Q: What does SCAN give for Mg₄Li₃Ge (R3̄m) (using the Mg₄Ag₃Ge cell parameters)?
A: The calculated band gap is 0.00 eV.